First-principles data

Task: estimate the PBEsol+DMFT result for Sn2NiF6 (P-3).
Answer: largest lasting moment of a d shell in the paramagnet 1.935 μB and largest instantaneous moment of a d shell 1.952 μB

Q: What does r²SCAN give for a neutral Zn self-interstitial (Znᵢ) in ZnZr₄O₂ (P2₁/m, No. 11) (calculated in a cell of 28 atoms)?
A: The largest shift of a host atom is 1.303 Å.

Task: estimate the HSE06 result for a (100)-oriented film of CuPt₂Hf (~8 Å thick ({110} of the parent tetragonal lattice)).
Answer: density of states within about 0.2 eV of the Fermi level 0.679 states/eV per atom

Q: What does GGA-PBEsol give for the Sn₃Pd₂Ca₃ (010) surface (C2/m, No. 12) (d_slab = 6.9 Å)?
A: The surface energy is 1.1 J/m².

Q: What does rVV10 give for a neutral S monovacancy (V_{S}) (site 1 of 3) in W₃TaS₃Se₅ (Pm, No. 6) (24-atom cell, chemical potentials of the pure elements)?
A: The defect formation energy is 3.2 eV.

Task: estimate the HSE06 result for the NiY₂As₂ (112̄0) surface (P6₃/mmc, No. 194) (d_slab = 6.1 Å).
Answer: ionization potential 4.1 eV

Task: estimate the LDA result for La2Ir2Cu (C2/m).
Answer: density of states within about 0.4 eV of the Fermi level 0.612 states/eV per atom

Task: estimate the GGA-PBEsol result for PbAgCsF₆ (P312, No. 149).
Answer: elastic constant C13 14.10 GPa, elastic constant C33 20.03 GPa, elastic constant C44 8.60 GPa and Poisson's ratio (Hill average) 0.371